Computed values

* the gas-phase reaction As(vinyl)Cl2 → AsCl2 + vinyl: ωB97M(2)//PBE0-D3(BJ) (remark: not checked against measurements) bond dissociation enthalpy (BDE) at 298 K 301.9 kJ/mol
* IrSi (Pnma), (011) face, outer planes as cut: Si2/Si2/Ir2/Ir2 at depths of 0.0/1.1/1.9/2.1 Å, axes: 5.6 × 3.3 × 6.3 Å: rev-vdW-DF2 (remark: not checked against measurements) surface energy (at mid-range chemical potentials) 2.4 J/m², surface energy (Si-poor limit) 2.7 J/m², surface energy (Si-rich limit) 2.0 J/m²
* gas-phase reaction MoOF4 + cyclo[CH2SiH2CH2SiH2] → MoO(CH2SiH2CH2SiH2F)F3, second reactant: a molecular model of a carbosilane ring of two Si; surface modeled: a low-k organosilicate: transition-state theory with Eckart tunneling on PW6B95-D3(BJ)//ωB97X-D3(BJ) (ωB97X-V for some structures) (remark: not checked against measurements) log10(k∞/cm³ molecule⁻¹ s⁻¹) at 100 °C -26.6, log10(k∞/cm³ molecule⁻¹ s⁻¹) at 200 °C -24.0, log10(k∞/cm³ molecule⁻¹ s⁻¹) at 300 °C -22.3, log10(k∞/cm³ molecule⁻¹ s⁻¹) at 400 °C -21.0
* tetragonal P42/nmc Hf₀.₅Zr₀.₅O₂ with La substituting 3.12% of the cation sites and F substituting 1.56% of the anion sites, fully relaxed Zr₁₆Hf₁₅LaO₆₃F supercell, one special quasi-random structure: r2SCAN meta-GGA (remark: the same calculation in r2SCAN+rVV10 missed its lab check; functionals disagree widely) average low-frequency dielectric constant at constant strain 70.8, lowest eigenvalue of the clamped static dielectric tensor 18.7, median principal value of the static relative permittivity tensor, constant strain 86.6, highest principal static relative permittivity at constant strain 107.2
* CuAu-I Ga₀.₅Al₀.₅As, P interstitial defect, alloy with an ordered atomic arrangement: HSE06 hybrid DFT (remark: a lower state may be missing; this method missed its lab check) charge-state transition level (+/-) referenced to the VBM 0.85 eV, charge-state transition level (+/-) under the CBM 1.00 eV
* the reaction SiHBr3* → SiBr3* + H* on Si-terminated hexagonal MoSi2(10-11): rev-vdW-DF2 (remark: this method missed its lab check; DFT didn't follow the whole path) barrier height from the adsorbed reactant to the transition state 0.26 eV, transition-state energy relative to the gas-phase reactant -0.25 eV
* InGaZnO₄ (amorphous, low density, 5.24 g/cm³), O atom (bonded to 2 In and 1 Ga; 3.99 Å from the defect) at an O vacancy holding two H (charge 0; as two H on metals; the missing O was bonded to 2 In and 2 Zn; nearest metals Zn at 2.1 Å, In at 2.2 Å, Zn at 2.6 Å, In at 3.2 Å and Ga at 3.4 Å): r2SCAN meta-GGA (remark: such values missed their lab check; a learned potential made the glass; includes a lasting rearrangement of the glass) oxygen-17 quadrupolar coupling C_Q 5.12 MHz, electric-field-gradient (EFG) asymmetry η 0.62
* wurtzite GaN (P63mc), Si on Ga's site next to a vacancy of Ga, charge -2, atom: N with 3 Ga at 1.84 to 1.85 Å, 2.1 Å from the defect: r2SCAN ΔSCF (remark: such values missed their lab check) N 1s core-level shift (CLS) referenced to the ideal bulk crystal -2.19 eV, initial-state term of ΔEB(N 1s) (defective minus perfect crystal) -2.25 eV, final-state relaxation contribution to the N 1s BE shift from the perfect-lattice value 0.06 eV
* CHNH₂* → NH₂* + CH* on the Si-terminated ZrSi₂(021) surface (c < a < b): rev-vdW-DF2 (remark: this method missed its lab check) barrier height from the adsorbed reactant to the transition state 1.30 eV
* pyridine adsorbed on bare Ge(100), with buckled dimers (p(2×2)), molecular adsorption, coverage 0.78 nm⁻²: r2SCAN+rVV10 net Bader charge of the adsorbate 0.07 e, shift in the local vacuum level above the surface upon adsorption -1.17 eV
* MnP-type RhAs, geometry optimized at the r²SCAN level, axis convention b < a < c: HSE06 + Boltzmann transport with a constant mean free path (remark: not checked against measurements) Δρ⊥/ρ0 (orbital, averaged over three axes, Bλ = 100 T·nm) 1.6 %, Δρ⊥/ρ0 (orbital, averaged over three axes, Bλ = 1000 T·nm) 48 %, orbital magnetoresistance with field parallel to current (average of three axes, B times mean free path = 100 T nm) 0.73 %, orbital magnetoresistance with field parallel to current (average of three axes, B times mean free path = 1000 T nm) 17 %
* pair of neutral P and As atoms in vacuum, lowest electronic state found, head-on collision, vs. center-of-mass energy: scalar-relativistic MP2 (remark: not checked against measurements) classical turning point at 1 eV 1.579 Å, classical turning point at 3 eV 1.527 Å, classical turning point at 10 eV 1.406 Å, classical turning point at 30 eV 1.221 Å, classical turning point at 100 eV 0.949 Å, classical turning point at 300 eV 0.711 Å
* amorphous 1:1:4 indium-gallium-zinc oxide, Zn atom (bonded to 4 O; 3.77 Å from the defect) at an O vacancy holding one H (charge +1; as H on metal; the missing O was bonded to 4 Zn; nearest metals Zn at 2.0 Å, Zn at 2.0 Å, Zn at 2.0 Å, Zn at 3.0 Å and Zn at 3.4 Å): HSE06 on r2SCAN geometries (remark: such values missed their lab check; a learned potential made the glass) zinc-67 quadrupolar coupling C_Q 20.8 MHz
* cubic In₂O₃, Si incorporated on the In sublattice complexed with a vacant O site, q = +3, 6-fold coordinated In site, host In–O bond lengths 2.13–2.23 Å: r2SCAN meta-GGA (remark: such values missed their lab check, which had only other elements) initial-state In 3d core-level binding energy shift relative to the pristine crystal, averaged over 2 atoms at 2.7 Å from the defect center (lower value of 2 inequivalent site types at that distance) 1.40 eV, initial-state In 3d core-level binding energy shift relative to the pristine crystal for an atom 2.7 Å from the defect center (higher value of 2 inequivalent site types at that distance) 1.62 eV, ΔEB(In 3d) w.r.t. perfect bulk (initial-state approx., 1 atom, 4.4 Å from defect center) 0.70 eV
* methylated a-SiO₂ (SiOCH model) with 2.8 Si-CH₃ and 1.4 OH per nm², inhibitor layer of (dimethylamino)trimethylsilane (bound by SiMe3(NMe2) + H* → SiC3H9* + C2H7N), 1.45 nm² supercell: r2SCAN+rVV10 (remark: this method missed its lab check on layers' densities and losses; another form might fill its gaps; one patch of a glass that a learned potential made; the slab may have a lower form) ΔE_rxn per added molecule, 0 → 0.7 nm⁻² -1.00 eV, ΔE_rxn per added molecule, 0.7 → 1.4 nm⁻² 0.22 eV
* Mo/N-terminated β-Mo₂N(001) with adsorbed MoO(OH)Cl₂: rev-vdW-DF2 net Bader charge of the adsorbate -1.31 e, work function change upon adsorption at one adsorbate per 1.08 nm² 0.18 eV, harmonic ν_max of the adsorbate 3594 1/cm
* one sodium atom on an unsupported, defect-free monolayer of 1T-SnS₂, adatom at its binding site: r2SCAN+rVV10 Bader effective charge of Na, positive for electron loss 0.90 e, d_min(Na–S) 2.77 Å
* bare platinum(111), reaction MoCl5 → MoCl4* + Cl* at a full inhibitor layer of bis(dimethylamino)dimethylsilane (bound by SiMe2(NMe2)2 → SiC6H17N2* + ½ H2; 1.2 per nm²), 1.67 nm² surface unit cell, gas-phase pressure of 10 Pa: transition-state theory on r2SCAN+rVV10 (remark: not checked against measurements; with estimated vibrations) Arrhenius activation energy at 400 °C, relative to the adsorbed state 0.23 eV, log10 of the pre-exponential factor for the reaction from the adsorbed state in s⁻¹ at 400 °C 13.2, lg(k/s⁻¹) for the reaction starting from the adsorbed state, 400 °C 11.5, log10 of the back-reaction rate constant in s⁻¹ at 400 °C 11.7, log10 of the site-normalised forward rate (s⁻¹) at 400 °C, reverse step neglected 4.1
* the reactant complex of the gas-phase abstraction Mo(PhEt)2 + H → Mo(cyclo[C(CH2CH2)CHCHCHCHCH])(PhEt) + H2, doublet; PhEt: ethylbenzene: ωB97X-D3(BJ) length of the C–H bond that is cleaved in the reaction 1.10 Å, Mayer bond order (MBO) of the C–H bond cleaved during the reaction 0.97, internuclear distance R(H–H) of the bond created by the reaction 5.99 Å, H–H Mayer bond order (bond formed in the reaction) 0.00
* gas-phase reaction Rh(MeCp)(chd) → Rh(cyclo[CH2CHCHCHCHCH]) + MeCpH, MeCpH: 1-methylcyclopentadiene, chd: 1,3-cyclohexadiene: r2SCAN-D4//PBE0-D3(BJ) (remark: not checked against measurements; a ground state's spin is unsure) 298 K enthalpy of reaction 357.9 kJ/mol
* 4H-SiC (P63mc), V on C's site, 4H polytype, quasi-cubic (k) C site, neutral, 3 unpaired electrons, V relaxed off the site, like an interstitial beside a vacancy, 1e20 defects/cm³: r2SCAN + T-matrix and Boltzmann transport (remark: this method missed its lab check; leaves out scattering by the defect's spin or reorientation) mean phonon-defect scattering rate τ⁻¹ at 2 THz from the force-constant perturbation VK alone 0.32 ns⁻¹, mean phonon-defect scattering rate τ⁻¹ at 3 THz from the force-constant perturbation VK alone 1.8 ns⁻¹, mean phonon-defect scattering rate τ⁻¹ at 4 THz from the force-constant perturbation VK alone 7.0 ns⁻¹, mean phonon-defect scattering rate τ⁻¹ at 6 THz from the force-constant perturbation VK alone 85 ns⁻¹, mean phonon-defect scattering rate τ⁻¹ at 8 THz from the force-constant perturbation VK alone 200 ns⁻¹, mean phonon-defect scattering rate τ⁻¹ at 12 THz from the force-constant perturbation VK alone 180 ns⁻¹
* TiCuSi (Pnma), r2SCAN structure, axes b < a < c: r2SCAN meta-GGA (ρ₀λ)_a, constant mean free path 13.0 ×10⁻¹⁶ Ω m², b-axis ρ₀λ figure of merit in the constant-mean-free-path approximation 23.8 ×10⁻¹⁶ Ω m², product of bulk resistivity and electron mean free path for current along c, with constant mean free path 23.4 ×10⁻¹⁶ Ω m², ρ×λ figure of merit (constant mean free path, from the isotropic average of the conductivity tensor) 18.5 ×10⁻¹⁶ Ω m²
* HCl on Ni-terminated δ-Ni₂Si(100), axes b < a < c: rev-vdW-DF2 (remark: some starts fell apart, so it may be short-lived) nearest-neighbour Cl_ads–Ni_surf distance 2.33 Å, d(Cl–H) in the adsorbate 1.30 Å
* amorphous 2:2:1 indium-gallium-zinc oxide, O atom (bonded to 3 In and 1 Ga; 3.73 Å from the defect) at interstitial H (charge -1; as H on metal; nearest metals In at 1.9 Å, In at 2.0 Å, Ga at 2.8 Å, Ga at 3.0 Å and In at 3.3 Å): r2SCAN meta-GGA (remark: such values missed their lab check; a learned potential made the glass; usually not the lowest form at this charge) oxygen-17 quadrupolar coupling C_Q 3.79 MHz, electric-field-gradient (EFG) asymmetry η 0.09
* dissociation of IrO₂Cl into IrO₂ and Cl in the gas phase: r2SCAN-D4//ωB97X-D3(BJ) (remark: not checked against measurements) energy required to break the bond at T = 0 K 3.78 eV
* F adatom on Rh(111) precovered with 15.9 Si atoms per nm², surface cell area 1.01 nm²: rev-vdW-DF2 (remark: this method missed its lab check on clean surfaces) surface binding energy of the adsorbate, Eb (negative if bound) -4.71 eV, adsorption energy relative to that on the clean surface (positive = destabilized) -0.94 eV
* reaction Ru(C2H5)Cp(CO)2* → Ru(C2H5)(CO)2* + (Cp)* on Ru(0001): RPBE//rev-vdW-DF2 (remark: this method puts whole depositions too far uphill) surface reaction energy ΔE, each adsorbate in its own cell -1.29 eV
* monoclinic ZrO₂, As incorporated on the O sublattice, charge +2, spin 1/2, on the O site with 3 Zr at a mean 2.09 Å, about C1 symmetry, nucleus: O with 1 As at 1.90 Å and 3 Zr at 2.21 to 2.24 Å, 1.9 Å from the atom with the most spin: PBEsol on HSE06 geometries (remark: this charge is never the stable one) isotropic ¹⁷O HFCC -16.0 MHz, electron–nuclear dipolar coupling constant T for ¹⁷O (A∥ = A_iso + 2T) -9.13 MHz, ¹⁷O quadrupole coupling constant -4.31 MHz, net unpaired spin inside the atomic Voronoi polyhedron 0.059 electrons
* a-HfO₂ (6.7 OH/nm²), tetrakis(tert-butoxo)hafnium adsorbed on a full inhibitor layer of acetylacetone (enol) (bound by Hacac + OH* → C5H7O2* + H2O; 3.3 per nm²), 1.19 nm² surface unit cell, gas-phase pressure of 10 Pa: transition-state theory on ωB97M-V//r2SCAN+rVV10 (remark: not checked against measurements; crowded by its periodic images; one patch of a glass that a learned potential made; with estimated vibrations) log10(equilibrium coverage) of the molecularly adsorbed species at 250 °C, as a fraction of sites and with reactions neglected -6.4
* gas-phase reaction Al(iPr-amd)(C2H5)2 → Al(iPr-amd) + CH3CH2CH2CH3, iPr-amd: N,N'-diisopropylacetamidinate: optB88-vdW//PBE0-D3(BJ) (remark: not checked against measurements) 298 K enthalpy of reaction 152.8 kJ/mol
* Mo(110) with Zr in a quarter of its top layer: r2SCAN+rVV10 (remark: the added element's arrangement is assumed) Mo d-band center relative to EF, topmost layer -0.04 eV, Zr d-band center relative to EF, topmost layer 1.48 eV
* the aqueous conversion of [Zr(NH2O)(OH)(H2O)5]²⁺ (distorted dodecahedral, singlet, ligand bound by 1 O on N and 1 amine N) to [Zr(NH2OH)(OH)2(H2O)4]²⁺ (pentagonal bipyramidal, singlet, ligand bound by 1 O on N, protonated at amine N), balanced by liquid water; ligand, in any protonation state: hydroxylamine: r2SCAN-D4/SMD//B3LYP-D4 with no outer waters (remark: not checked against measurements) standard Gibbs energy change (ΔG°, 25 °C) 2.9 kJ/mol